Q: What does r2SCAN ΔSCF on r2SCAN+rVV10 geometries give for a surface Ru atom (bonded to 9 Ru, and to Cl of the adsorbate; level with the adsorbate-free surface's top heavy atom; one of 4 alike) beside intact adsorbed MoO2Cl2 on pristine Ru(0001) (coverage 0.99 per nm²) (remark: its lab check passed, but had no case like this; partly dissociated, with a bond stretched by over 18%; at best metastable, as a reacted form is lower)?
A: The EB(Ru 3d5/2) (EF = 0, calibrated to one experimental line) is 279.67 eV, the Ru 3d5/2 relative binding energy (substrate line set to zero) is -0.33 eV, the Ru 3d5/2 BE shift from the substrate line (initial-state part only) is -0.27 eV and the screening component of the substrate-referenced ruthenium 3d5/2 binding-energy shift is -0.06 eV.

Q: What does r2SCAN+rVV10//rev-vdW-DF2 give for atomic H adsorbed on Al-terminated θ-CuAl2(001) precovered with 13.7 O per nm² (1.46 nm² cell) (remark: the same calculation in rev-vdW-DF2 missed its lab check on clean surfaces; the surface itself rearranges; the layer rearranges into a lower form than its reference; the layer has a lower arrangement that the search missed; may include a further rebuilding of the surface)?
A: The E_f [reference species: H2(g)] is -0.34 eV and the weakening of adsorption relative to the clean surface (positive if weaker) is -0.27 eV.

Q: What does r2SCAN+rVV10 give for Ti-alloyed polar Pca2₁ Hf0.5Zr0.5O2 with Ti on 6.25% of cation sites ((001) film at -2% biaxial strain, one quasi-random Hf15Zr15Ti2O64 cell, uniform polarization reversal with oxygen crossing the cation planes, through Pbcm) (remark: not checked against measurements)?
A: The ferroelectric switching barrier is 117.0 meV per formula unit, the energy offset of the reversed-polarization state from the starting state, without dopant migration is 0.5 meV per formula unit and the Psp (half the switching charge along c) is 65.4 μC/cm².

Task: estimate the binary-encounter-Bethe (BEB) theory on Hartree-Fock orbitals with an ωB97M-V threshold result for gaseous Si(vinyl)Cl2 (name: dichloro(vinyl)silicon) (remark: not checked against measurements).
Answer: electron-impact total ionization cross section (TICS) at 10 eV 0.259 Å², electron-impact total ionization cross section (TICS) at 12 eV 0.607 Å², electron-impact total ionization cross section (TICS) at 15 eV 1.99 Å², electron-impact total ionization cross section (TICS) at 20 eV 5.16 Å², electron-impact total ionization cross section (TICS) at 30 eV 9.58 Å² and electron-impact total ionization cross section (TICS) at 50 eV 13.1 Å²

Task: estimate the DFT-r2SCAN result for interstitial H (charge 0; as H on metal; nearest metals Zn at 1.7 Å, In at 2.1 Å, In at 2.5 Å, Zn at 2.9 Å and Zn at 3.0 Å) in non-crystalline In-Zn oxide of metal composition In:Zn = 1:2 (remark: not checked against measurements; a learned potential made the glass; the structure isn't a minimum in HSE06; this form is never the stable one in HSE06).
Answer: standard deviation of the full EPR spectrum due to In, Ga and H hyperfine splittings 20.3 mT, standard deviation σ of the entire In, Ga and H hyperfine pattern in ESR after removing the nucleus with the largest contribution 14.5 mT and participation ratio (PR) of the spin density as a fraction of a roughly 160-atom cell 0.058

Q: What does rev-vdW-DF2//r2SCAN+rVV10 give for Mo(C6H6)2 at the OH-terminated 4H-SiC(0001) surface, one OH per topmost Si (coverage 1.02 per nm², intact) (remark: not checked against measurements; the gap nearly closes, so it's sensitive to the cell and method; an idealized termination)?
A: The ΔE_ads (negative means binding) is -0.47 eV.

Task: estimate the scalar-relativistic LDA result for an isolated pair of neutral Rb and Ru atoms (lowest electronic state found, head-on collision, by centre-of-mass energy) (remark: not checked against measurements).
Answer: distance of closest approach r0 at E = 1000 eV 0.653 angstrom and distance of closest approach r0 at E = 3000 eV 0.4663 angstrom

Task: estimate the r2SCAN+rVV10//rev-vdW-DF2 result for the reaction Si2* → 2 Si* on Si-terminated tetragonal MoSi2(112) (remark: not checked against measurements; the surface itself rearranges).
Answer: ΔE_rxn (species adsorbed separately) 0.08 eV

Task: estimate the DFT-r2SCAN result for an In atom (neighbours O at 2.10, 2.13, 2.16, 2.20, 2.21 and 2.30 Å; nearest metal Zn at 2.94 Å; 3.99 Å from the defect) at interstitial H (charge 0; as H on metal; nearest metals Zn at 1.6 Å, Zn at 1.7 Å, Zn at 2.8 Å, In at 2.9 Å and Zn at 3.4 Å) in non-crystalline In-Zn oxide of metal composition In:Zn = 1:3 (remark: a learned potential made the glass; the structure isn't a minimum in HSE06; this method's Ga and In couplings were 30 to 70% too small in two measured radicals; the isotropic part lacks core polarization; this form is never the stable one in HSE06).
Answer: Fermi contact term for ¹¹⁵In -51.2 MHz, smallest-magnitude eigenvalue of the In-115 hyperfine matrix -50.6 MHz, intermediate-magnitude principal value of the ¹¹⁵In hyperfine tensor -51.2 MHz and ¹¹⁵In HFCC (largest-magnitude principal component) -51.9 MHz

Q: What does rev-vdW-DF2//r2SCAN+rVV10 give for the reaction SiH2I2 → SiH2I* + I* at a full inhibitor layer of aniline (bound by aniline → C6H6N* + ½ H2; 2.0 per nm²) on bare W(110) surface (1.48 nm² cell) (remark: not checked against measurements)?
A: The final-state energy with products adsorbed, relative to reactants at infinite separation is -3.12 eV.

Q: What does DFT-r2SCAN give for polar orthorhombic (Pca21) ZrO2 with Be on 3.12% of the cation sites and compensating vacancies on 1.56% of the O sites (stress-free, one quasi-random Zr31BeO63 cell, uniform polarization reversal with oxygen crossing the cation planes, through Pbcm) (remark: the same calculation in r2SCAN+rVV10 missed its lab check; real films switch at far lower fields)?
A: The intrinsic coercive field from max. dE/dP along the path, forward switching is 22.9 MV/cm and the ideal coercive field from the steepest point of the switching energy profile, backward is 13.8 MV/cm.

Task: estimate the DFT-HSE06 result for a Si atom (bonded to 1 O at 1.65 Å and 3 Si at 2.32 to 2.39 Å; 1.7 Å from the defect's centre; 1.2 Å into the Si from the interface) at an O vacancy with added H (charge 0; spin moment 1 μB; 1.1 Å into the Si from the interface) in a stack of SiO2 on Si(001) (model 2) (remark: one small model of the interface; the passivant doesn't stay bonded at the defect).
Answer: q_IAO(Si) in the ground state 0.55 e